DD-r²SCAN predicts that As on the Ga site (As_Ga) in GaP (total magnetic moment 1 μB for q = +1 and 0 μB for q = 0) (remark: such values missed their lab check) has a photon energy of vertical emission on electron capture at charge +1, if radiative of 0.99 eV, a vertical optical ionization energy, electron to the conduction band, initial charge state 0 of 1.35 eV, an Eem^vert (h⁺ capture, initial q = 0) of 1.01 eV and a vertical hole photoionization energy of the defect in charge state +1 of 1.36 eV.
PBEsol ΔSCF on r²SCAN+rVV10 geometries gives a C atom (bonded to 3 H and N; 4.9 Å above the adsorbate-free surface's top heavy atom; one of 2 alike) of intact adsorbed Hf(NEtMe)4 on bare (111) slab of bixbyite-phase In₂O₃ (coverage 0.56 × 10¹⁴ cm⁻²) (remark: not checked against measurements) a C 1s CLS referenced to C bonded to 3 H and N in free Hf(NMeEt)4, average of 4 like atoms of -0.12 eV.
HSE06+D3(BJ) predicts that an extra hydrogen atom in an interstitial position near the boundary between HfO₂ (amorphous) and WSe₂ (monolayer) (distance to interface 1 = 5.3 Å, in a-HfO₂, CN(O) = 1 at q = +1, CN(Hf) = 3 at q = -1) (remark: one site in one model; one charge is only metastable; this method missed its lab check) has a thermodynamic charge transition level ε(0/-1) relative to the valence band maximum of monolayer WSe₂ of -0.25 eV, an E_CBM(monolayer WSe₂) − ε(0/-1) of 2.00 eV, a Fermi level above the amorphous HfO₂ VBM at which charge states 0 and -1 have equal formation energy of 2.09 eV and an E_CBM(a-HfO₂) − ε(0/-1) of 3.46 eV.
HISS + one-dimensional multiphonon theory with HSE06 coupling predicts that Sc on Si's site next to a vacancy of Si in 4H-SiC (P63mc) (on the hexagonal site of Si and the quasi-cubic site of Si, net spin 3 μB at charge -2 and 2 μB at charge -3) (remark: the same atoms are lower as another defect; the spin is unsure; the pair isn't bound at some charges; from an extrapolated curve; other routes probably dominate; such values missed their lab check badly, and real capture can be far faster) has a direct NMP electron capture cross section, 300 K, charge state -2 of 3.4e-21 cm².
DD-RSH-CAM gives a Ta interstitial defect (Taᵢ) in normal spinel Al₂MgO₄ (remark: a lower state may be missing; spin-orbit coupling matters here, and is left out; less sure for a partly filled d or f shell; a charge may not be stable; the host's gap may be too wide; this method missed its lab check) an ε(0/1-) − Ev of 8.37 eV, an Ec − ε(0/1-) of 0.87 eV, an ε(1-/2-) − Ev of 8.39 eV, an Ec − ε(1-/2-) of 0.85 eV, an ε(2-/3-) − Ev of 9.02 eV and an Ec − ε(2-/3-) of 0.21 eV.
r²SCAN ΔSCF on HSE06 geometries gives an Al atom (bonded to 4 O at 1.78 to 1.86 Å; 1.7 Å from the defect's centre; 3.0 Å into the amorphous Al2O3 from the interface) at an O vacancy (charge +2; 1.9 Å into the amorphous Al2O3 from the interface) in a stack of amorphous Al₂O₃ on (2̄01) β-Ga₂O₃ (remark: atoms' shifts narrowly missed their lab check; one small model of the interface; the glass has partly ordered; the frozen core made Al's shifts 12% off in test molecules) an EB(Al 2p, with defect) − EB(Al 2p, same atom without defect) of 1.04 eV.
PBEsol on HSE06 geometries gives the Y–F complex (Y_Hf–F_O) in ferroelectric orthorhombic HfO₂ (charge -1, spin 1/2, on the O site with 3 Hf at a mean 2.10 Å, about C1 symmetry, nucleus: F with 2 Hf at 2.16 to 2.20 Å and 1 Y at 2.36 Å, part of the defect, 2.16 Å from the atom with the most spin) (remark: this charge is never the stable one; the electron may be partly the host's own; in a test radical the isotropic part was over 25% off the all-electron value) a ¹⁹F isotropic hyperfine interaction A_iso of -3.47 MHz and a ¹⁹F axial hyperfine parameter (A∥ − a_iso)/2 of 3.48 MHz.
DD-PBE0 on HSE06 geometries gives a Pt interstitial defect (Ptᵢ) in α-Al₂O₃ (R3̄c) (charge -1, spin 1/2, about C1 symmetry, nucleus: Al with 5 O at 1.84 to 1.94 Å, 2.29 Å from the atom with the most spin) (remark: this charge is never the stable one) a quadrupole coupling constant CQ(²⁷Al) of -11.7 MHz and a N↑ − N↓ in the atom's Voronoi cell of 0.073 electrons.
r²SCAN+rVV10 predicts that the band of the bend of OH bonded to Si (mixed with the Si-O stretch of OH bonded to Si; motion of the slab's own bonds; the 3rd highest in wavenumber of 3 such; 3 modes per cell) at the reacting site after the step O-H* + RuCpEt(CO)2 → O-Ru(C5H5)(CO)2* + C2H6 on α-cristobalite SiO₂(101) slab bearing 4.9 single silanols (≡Si-OH) per square nanometer of surface (in-plane cell area of 1.6 nm²) (remark: the product may have lower forms) has a portion of the band attributable to the stated motion of 48 %.
PBE0-D3(BJ)//ωB97X-D3(BJ) predicts that the reaction of SiHCl₂OH with H₂O to form SiHCl(OH)₂ and HCl in the gas phase has an enthalpy change from reactants to products at 298 K of -9.9 kJ mol⁻¹.
B3LYP-D4/C-PCM gives aqueous scission of the Si-Si bond in SiF₂-Si by water, assisted by NH₃, on the edge of a 10-atom silicon cage terminated with H, a cluster model of Si (100) (with 3 extra explicit water molecules and 1 M etchant, via an associative route) (remark: this method missed its lab check) a free energy rise between the two structures that determine the ωB97M-V barrier (25 °C) of 43.1 kJ mol⁻¹.
PBEsol (partly with r²SCAN force constants) + T-matrix and Boltzmann transport predicts that interstitial Al in MgO (Fm-3m) (charge +1, no free-carrier scattering, 1e20 defects/cm³) (remark: the same calculation in r2SCAN missed its lab check on dopants that give free carriers; the defect's scattering is probably a little low) has a defect contribution to the mean phonon scattering rate at 2 THz of 13 ns⁻¹, a defect contribution to the mean phonon scattering rate at 3 THz of 100 ns⁻¹, a defect contribution to the mean phonon scattering rate at 4 THz of 430 ns⁻¹, a defect contribution to the mean phonon scattering rate at 6 THz of 300 ns⁻¹, a defect contribution to the mean phonon scattering rate at 8 THz of 290 ns⁻¹ and a defect contribution to the mean phonon scattering rate at 12 THz of 320 ns⁻¹.